First-principles data

hydroxylated monoclinic HfO2(001), with 7.6 bridging OH per nm², Hf atom (in ClHf; bonded to Cl, and to 4 O of the surface) of the adsorbed product of the step O-H* + (O)2HfCl2* → (O)3HfCl* + HCl (earlier: HfCl4 binds at O-H and loses Cl as HCl, then the grafted group loses Cl as HCl to another O-H), coverage 0.95 per nm²
functional: PBEsol ΔSCF on r2SCAN+rVV10 geometries
remark: its lab check passed, but had no case like this; its calibration, in a metal, may not carry over; the product may have lower forms; less sure for a transition metal in a compound
core-level Hf 4f7/2 binding energy (from the vacuum level of the adsorbate-free surface, calibrated to one measured line): 20.71 eV